Computed values

At the r²SCAN+rVV10 level, Pa2InSe6 (space group C2/m) shows a ⟨q_Bader⟩(In) of 1.18 e, a ⟨q_Bader⟩(Pa) of 2.11 e and a ⟨q_Bader⟩(Se) of -0.90 e.